Y2NbPt9 (space group P4/mmm) was studied in r²SCAN, where its real permittivity ε′ at 633 nm equals 19 and its imaginary part of the dielectric function at 633 nm equals 38.
Zr3Ru4Ga (space group P4/mmm) was studied in r²SCAN, where its real permittivity ε′ at 633 nm equals 11 and its imaginary part of the dielectric function at 633 nm equals 22.
Within r²SCAN, Sr<sub>5</sub>InGa<sub>5</sub> (space group P-6m2) is found to have a real permittivity ε′ at 633 nm of -2.0 and an imaginary part of the dielectric function at 633 nm of 17.
Within r²SCAN, Ir<sub>7</sub>Pt (space group Fm-3m) is found to have a real permittivity ε′ at 633 nm of -24 and an imaginary part of the dielectric function at 633 nm of 34.
Within r²SCAN, SrMgCu (space group P-62m) is found to have a real permittivity ε′ at 633 nm of -11 and an imaginary part of the dielectric function at 633 nm of 8.5.
Within r²SCAN, LaZnSn (space group P6<sub>3</sub>/mmc) is found to have a real permittivity ε′ at 633 nm of 1.0 and an imaginary part of the dielectric function at 633 nm of 13.
Within r²SCAN, Y<sub>3</sub>Pt<sub>4</sub>Si<sub>2</sub> (space group C2/m) is found to have a real permittivity ε′ at 633 nm of -4.4 and an imaginary part of the dielectric function at 633 nm of 12.
Within r²SCAN, orthorhombic neptunium is found to have a real permittivity ε′ at 633 nm of 0.48 and an imaginary part of the dielectric function at 633 nm of 42.